Simulation summary

Within r2SCAN with half a core hole, an O atom (neighbours In at 2.08 Å (which has 6 O), In at 2.08 Å (5 O), In at 2.21 Å (6 O)) in amorphous In-Ga-Zn-O (In:Ga:Zn = 3:1:2) (defect-free, quenched sample 3, rearranged to a lower form, 1 eV broadening, energy scale calibrated to ZnO's measured peak) (remark: such values missed their lab check; a learned potential made the glass) is found to have an O K-edge onset energy (σ = 0.25 Mb) of 530.84 eV, an intensity-weighted mean energy of the O K-edge absorption (528–548 eV) of 538.36 eV, an O K-edge XANES peak energy (peak 1 of 4) of 532.8 eV, an O K-edge absorption peak energy (2nd of 4 peaks) of 535.0 eV, an energy position of peak 3 of 4 in the O K-edge absorption spectrum of 538.0 eV and a 4th peak energy in O K-XANES (of 4 peaks) of 540.1 eV.

An O atom (neighbours Ga at 1.81 Å (which has 4 O), In at 2.11 Å (6 O), In at 2.16 Å (6 O)) in amorphous In-Ga oxide (In:Ga = 1:1) (defect-free, quenched sample 2, rearranged to a lower form, 1 eV broadening, energy scale calibrated to ZnO's measured peak) was studied in LAK with a full core hole on r2SCAN geometries (remark: such values missed their lab check; a learned potential made the glass), where its O K-edge onset energy (σ = 0.25 Mb) equals 531.64 eV, its intensity-weighted mean energy of the O K-edge absorption (528–548 eV) equals 538.29 eV, its O K-edge XANES peak energy (peak 1 of 2) equals 533.8 eV and its O K-edge absorption peak energy (2nd of 2 peaks) equals 539.3 eV.

An O atom (neighbours Ga at 1.88 Å (which has 4 O), Ga at 1.95 Å (5 O), Zn at 2.03 Å (4 O), In at 2.14 Å (5 O)) in amorphous InGaZnO4 (defect-free, quenched sample 8, 1 eV broadening, energy scale calibrated to ZnO's measured peak) was studied in LAK with a full core hole on r2SCAN geometries (remark: such values missed their lab check; a learned potential made the glass), where its O K-edge onset energy (σ = 0.25 Mb) equals 533.06 eV, its intensity-weighted mean energy of the O K-edge absorption (528–548 eV) equals 538.82 eV, its O K-edge XANES peak energy (peak 1 of 2) equals 535.7 eV and its O K-edge absorption peak energy (2nd of 2 peaks) equals 541.9 eV.

An O atom (neighbours Ga at 1.85 Å (which has 4 O), Ga at 1.87 Å (4 O), Zn at 2.09 Å (3 O); 3.16 Å from the defect) at an O vacancy (charge 0; the missing O was bonded to 1 In, 1 Ga and 2 Zn; nearest metals Zn at 1.6 Å, Ga at 1.8 Å, Zn at 1.8 Å, In at 2.9 Å and Zn at 3.4 Å) in amorphous In-Ga-Zn-O (In:Ga:Zn = 2:1:2) (1 eV broadening, energy scale calibrated to ZnO's measured peak) was studied in r2SCAN with half a core hole (remark: such values missed their lab check; a learned potential made the glass), where its O K-edge onset energy (σ = 0.25 Mb) equals 532.30 eV, its intensity-weighted mean energy of the O K-edge absorption (528–548 eV) equals 538.78 eV, its O K-edge XANES peak energy (peak 1 of 4) equals 534.5 eV, its O K-edge absorption peak energy (2nd of 4 peaks) equals 536.7 eV, its energy position of peak 3 of 4 in the O K-edge absorption spectrum equals 538.5 eV and its 4th peak energy in O K-XANES (of 4 peaks) equals 543.5 eV.

Within r2SCAN with half a core hole, an O atom (neighbours In at 2.08 Å (which has 5 O), In at 2.11 Å (6 O), In at 2.14 Å (5 O)) in amorphous In-Ga-Zn oxide (In:Ga:Zn = 2:1:1) (defect-free, quenched sample 1, 1 eV broadening, energy scale calibrated to ZnO's measured peak) (remark: such values missed their lab check; a learned potential made the glass) is found to have an O K-edge onset energy (σ = 0.25 Mb) of 531.52 eV, an intensity-weighted mean energy of the O K-edge absorption (528–548 eV) of 538.55 eV, an O K-edge XANES peak energy (peak 1 of 2) of 533.6 eV and an O K-edge absorption peak energy (2nd of 2 peaks) of 540.1 eV.

An O atom (neighbours Zn at 1.93 Å (which has 5 O), Zn at 1.98 Å (4 O), Zn at 2.01 Å (4 O), In at 2.25 Å (6 O)) in amorphous indium-zinc oxide (1:1 In:Zn) (defect-free, quenched sample 3, 1 eV broadening, energy scale calibrated to ZnO's measured peak) was studied in LAK with a full core hole on r2SCAN geometries (remark: such values missed their lab check; a learned potential made the glass), where its O K-edge onset energy (σ = 0.25 Mb) equals 531.87 eV, its intensity-weighted mean energy of the O K-edge absorption (528–548 eV) equals 538.47 eV, its O K-edge XANES peak energy (peak 1 of 3) equals 534.1 eV, its O K-edge absorption peak energy (2nd of 3 peaks) equals 537.6 eV and its energy position of peak 3 of 3 in the O K-edge absorption spectrum equals 547.3 eV.

Within r2SCAN with a full core hole, an O atom (neighbours Ga at 1.85 Å (which has 4 O), Ga at 1.86 Å (4 O), In at 2.30 Å (6 O); 2.38 Å from the defect) at an O vacancy (charge 0; the missing O was bonded to 1 In and 3 Ga; nearest metals Ga at 1.4 Å, Ga at 1.5 Å, Ga at 2.4 Å, In at 2.4 Å and Ga at 3.2 Å) in amorphous In-Ga-Zn-O (In:Ga:Zn = 1:3:2) (1 eV broadening, energy scale calibrated to ZnO's measured peak) (remark: such values missed their lab check; a learned potential made the glass) is found to have an O K-edge onset energy (σ = 0.25 Mb) of 532.35 eV, an intensity-weighted mean energy of the O K-edge absorption (528–548 eV) of 538.27 eV, an O K-edge XANES peak energy (peak 1 of 4) of 533.7 eV, an O K-edge absorption peak energy (2nd of 4 peaks) of 535.8 eV, an energy position of peak 3 of 4 in the O K-edge absorption spectrum of 538.1 eV and a 4th peak energy in O K-XANES (of 4 peaks) of 545.5 eV.

An O atom (neighbours Ga at 1.81 Å (which has 4 O), Ga at 1.85 Å (4 O), Zn at 2.13 Å (4 O), In at 2.35 Å (6 O); 3.1 Å from the defect) at an O vacancy (charge +2; the missing O was bonded to 1 In, 1 Ga and 2 Zn; nearest metals Zn at 2.3 Å, Zn at 2.3 Å, Ga at 2.9 Å, Ga at 3.2 Å and In at 3.7 Å) in amorphous In-Ga-Zn oxide (In:Ga:Zn = 4:2:3) (1 eV broadening, energy scale calibrated to ZnO's measured peak) was studied in r2SCAN with half a core hole (remark: such values missed their lab check; a learned potential made the glass; includes a lasting rearrangement of the glass), where its O K-edge onset energy (σ = 0.25 Mb) equals 533.01 eV, its intensity-weighted mean energy of the O K-edge absorption (528–548 eV) equals 539.15 eV, its O K-edge XANES peak energy (peak 1 of 3) equals 535.4 eV, its O K-edge absorption peak energy (2nd of 3 peaks) equals 537.4 eV and its energy position of peak 3 of 3 in the O K-edge absorption spectrum equals 541.8 eV.